{"compound": "interfacial C in the Ir(111)/N-TiN(111) coincidence interface (N-terminated TiN)", "system": "one impurity atom per 1.02 nm², near-coincidence match of 16:13 surface cells, in-plane rotation 13.9°, misfit accommodated by straining TiN 0.8% and 0.8%", "method": "RPBE", "remark": "not checked against measurements; an idealized interface, with no sites tried inside the TiN", "segregation energy from an interstitial site in bulk Ir (negative if bound) (most stable site) [eV]": -1.27}
{"compound": "H at the fcc Ir Σ7 (321)[-111] symmetric tilt GB", "system": "interstitial site of lowest energy, 1 impurity atom per 0.83 nm²", "method": "r²SCAN", "remark": "this method missed its lab check", "segregation energy from an interstitial site in bulk Ir (negative if bound) [eV]": -0.75}